3R-AgInO2
functional: GGA-PBEsol
remark: doubtful: the gap is so narrow that the bands may be inverted
orientationally averaged effective hole mass (harmonic average): 0.751 m₀

Mn2Ge in Fmmm
functional: HISS
calculated VBM–CBM gap: 0.00 eV

TiTe4(110) slab in P4/mcc, no. 124, 18.2 Å thick
functional: HSE06 hybrid DFT
remark: doubtful: it includes the strain energy of another functional's geometry
surface energy γ: 0.08 J/m^2

ZnTe in P6422, no. 181, niobium atom occupying a zinc lattice site, site fraction 1/12
functional: PBEsol+SOC
net magnetic moment of the simulation cell (spin only): 2.989 μ_B
maximum spin magnetic moment on a single atom: 1.762 μ_B
maximum absolute m_orb over all atomic sites: 0.027 μ_B